Simulation summary

Ti<sub>5</sub>NbAl<sub>2</sub>C<sub>4</sub> [P3m1], neutral Al<sub>Ti</sub> defect (site 3 of 5), supercell size: 48 atoms by r2SCAN meta-GGA => avg. 1NN radial relaxation around the defect (+ outward, − inward) 0.019 Å, largest atomic shift in the host crystal 0.019 Å
Cr<sub>2</sub>MoCo<sub>5</sub> [Cmmm] by DFT-LDA (remark: doubtful: it includes the strain energy of another functional's geometry) => formation energy from the elements 0.10 eV/atom
RhCoCu2Al6 [P3m1, no. 156], Fe(Al) (next to 6 Al, 1 Co, 1 Cu and 3 Rh), 1 of 18 replaced by r2SCAN meta-GGA => N(E) within ~0.4 eV of E<sub>F</sub> 0.359 states/eV per atom, spin polarisation in the vicinity of the Fermi level -7.42 %, cell spin magnetic moment 4.317 μ_B, maximum site-projected spin moment 3.354 μ_B
Ti5Rh4Pt [P4/mmm] by DFT-LDA => N(E) within ~0.2 eV of E<sub>F</sub> 1.171 states/eV per atom
LaPd<sub>2</sub>Al<sub>3</sub> [P6/mmm], neutral Pd<sub>Al</sub> defect, 36-atom supercell, referenced to the pure elements by GGA-PBEsol => E<sub>form</sub> 0.01 eV
Pd<sub>7</sub>Cu<sub>4</sub>Ga(10-10) slab [P-3m1], 11.0 Å thick layer by rev-vdW-DF2 (remark: doubtful: it includes the strain energy of another functional's geometry) => surface energy per unit area 1.75 J m⁻²
TaNb2Ge2 [P4/mbm], (100) surface, 10.2 Å film by r2SCAN meta-GGA => N(E) within ~0.2 eV of E<sub>F</sub> 0.513 states/eV per atom
AuSb<sub>2</sub>S<sub>2</sub>, Te<sub>Sb</sub> defect (5-fold site) in a sheet, 1-in-8 replacement by DFT-LDA (remark: doubtful) => workfunction 4.73 eV
Ga<sub>2</sub>Al<sub>4</sub>P<sub>5</sub>Se [Cm], dopants close together by r2SCAN meta-GGA => pair interaction energy E<sub>int</sub> (negative values indicate attraction) 0.146 eV
Au2Ag3 [I4/mmm], Cd substituting for Ag (next to 8 Ag and 4 Au), 1 in 15 by GGA-PBEsol => energy of substitution -0.31 eV
ordered Mg<sub>0.4</sub>Zn<sub>0.6</sub>S(100) slab [Imm2], 5.8 Å thick layer by rMS-RPBEl (remark: doubtful: it includes the strain energy of another functional's geometry) => surface energy per unit area 0.44 J m⁻²
TiCu2 [P6/mmm], (10-10) surface, 7.3 Å film by GGA-PBEsol => N(E) within ~0.2 eV of E<sub>F</sub> 1.020 states/eV per atom